Simulation summary

According to HSE06 hybrid DFT, an O atom (bonded to 2 Hf at 1.93 to 1.94 Å with an angle of 144°; 2.6 Å into the amorphous HfO2 from the interface) in a stack of (110) GaAs capped with HfO2 (remark: one small model of the interface) has an IAO atomic charge of oxygen in the electronic ground state of -0.73 e.
According to HSE06 hybrid DFT, an O atom (bonded to 2 Si at 1.64 Å with an angle of 136°; 3.5 Å from the defect's centre; 0.9 Å into the amorphous SiO2 from the Si/SiO2 interface at the channel's lower face) at a Si dangling bond (backed by three Si) (charge +1; 0.9 Å into the Si from the Si/SiO2 interface at the channel's lower face) in a stack of La-doped HfO2/SiO2 on Si(001) (remark: one small model of the interface) has an IAO atomic charge of oxygen in the electronic ground state of -0.89 e.
According to HSE06 hybrid DFT, an O atom (bonded to 2 Si at 1.60 Å with an angle of 139°; 4.9 Å into the amorphous SiO2 from the interface) in a stack of SiO2/4H-SiC(11-20) stack (remark: one small model of the interface) has an IAO atomic charge of oxygen in the electronic ground state of -0.92 e.
At the HSE06 hybrid DFT level, an O atom (bonded to 1 H at 1.04 Å and 2 Si at 1.73 Å; bonded to the added H; 4.2 Å into the amorphous SiO2 from the interface) at interstitial H (charge +1; 4.7 Å into the amorphous SiO2 from the interface) in a stack of SiO2 on Si(001) under 1.5% biaxial tension (remark: one small model of the interface) shows an IAO atomic charge of oxygen in the electronic ground state of -0.79 e.